[HSE06//r²SCAN+rVV10] hydroxylated monoclinic ZrO2(-111) with 4.5 μ-OH per nm², after adsorbing 6.0 HCl/nm², 1.33 nm² cell (remark: a rebuilt layer, which a real surface needn't reach): shift of the vacuum level from the unmodified surface, relative to the potential deep in the slab = 1.73 eV
[LAK on r²SCAN geometries] a-InGaZnO4 (cooling rate 270 K/ps), O atom (bonded to 2 Ga and 1 Zn; 3.36 Å from the defect) at an O vacancy holding two H (charge +2; as one H on metal and a hydroxyl; the missing O was bonded to 3 Zn; nearest metals Zn at 1.8 Å, Zn at 2.2 Å, Zn at 2.5 Å, Zn at 3.2 Å and In at 3.7 Å) (remark: such values missed their lab check; a learned potential made the glass): electric quadrupole coupling constant C_Q of the O-17 nucleus = 3.97 MHz
[ωB97M-V//r²SCAN+rVV10] W(NtBu)2(NMe2)2 adsorbed on amorphous SiO2 with 4.1 Si-CH3 per nm², coverage 0.34 per nm², intact (remark: not checked against measurements; one small patch, and a learned potential made the glass): adsorption energy, negative when adsorption is favourable = -0.98 eV
[PBEsol on r²SCAN+rVV10 geometries] B1 MgO with 1 substitutional Be on the Mg sublattice per 16-formula-unit supercell, (111) film clamped to the lattice of NbN, space group Cm, pseudocubic axes a ≤ b ≤ c (remark: not checked against measurements): avg. Mg Born effective charge (BEC, aa component) = 2.00 e, avg. Mg Born effective charge (BEC, bb component) = 2.00 e, average dynamical effective charge of magnesium in the c direction = 2.00 e, avg. Be Born effective charge (BEC, aa component) = 1.85 e, avg. Be Born effective charge (BEC, bb component) = 1.88 e, average dynamical effective charge of beryllium in the c direction = 1.88 e